First-principles data

bare α-quartz SiO2(0001), closed by siloxane bridges, reaction NH3 → NH2* + H* (dissociative adsorption), 1.44 nm² cell; HSE06-D3(BJ)//r2SCAN+rVV10 with a CCSD(T) cluster correction (remark: r2SCAN+rVV10 missed its lab check on barriers; another bond may react more easily; may be largely strain; the saddle may be that of another motion); activation barrier (largest rise from a minimum to a saddle) 2.37 eV; transition-state energy (relative to the separated reactants) 2.22 eV; reverse barrier (largest rise from a minimum to a saddle) 0.38 eV; overall barrier (largest rise from any state to a later one) 2.37 eV